DFT results

Li₂MnBr₂Cl₂ [Cmmm, no. 65], superlattice with 1/1 periodicity / HSE06+BSE / EB of the lowest-lying direct exciton 1.155 eV / spectral position of the lowest-energy bright exciton 4.868 eV / refractive index at λ = 589 nm from the Bethe–Salpeter equation 1.876
Cu3Au-type Ni₃Mn / HISS / magnetization M 1.45 μB per atom; vs observed: saturation moment per atom 1.1 μB (Cu3Au type, 0 K, ordered state)
NbIrSi [Pnma, no. 62] / HSE12 / computed bandgap energy 0.00 eV
Ag₂ZnGeTe₄ [I-4, no. 82] / PET-OMat-S (machine-learned potential) / arithmetic mean of the Voigt and Reuss shear moduli 15.13 GPa / VRH-averaged elastic modulus E 40.31 GPa / elastic stiffness c11 53.99 GPa / elastic stiffness c12 34.82 GPa / elastic stiffness c13 33.36 GPa / elastic stiffness c33 49.20 GPa